At the band alignment (HSE06, as a correction to r²SCAN+rVV10) level, the (112̄0) TlIF₆ surface in R3̄ (atoms: as cut, against: CdTe) shows a HSE06 CBO vs. CdTe of 0.28 eV, a HSE06 hole injection barrier from CdTe of 2.7 eV and a lower of the HSE06 electron and hole injection barriers from CdTe of 0.28 eV.
According to band alignment (HSE06, as a correction to r²SCAN+rVV10), the (0001) PbGeO₃ surface in R3̄ (against: CdTe) has a HSE06 CBO vs. CdTe of 2.82 eV, a HSE06 hole injection barrier from CdTe of -0.53 eV and a lower of the HSE06 electron and hole injection barriers from CdTe of -0.53 eV.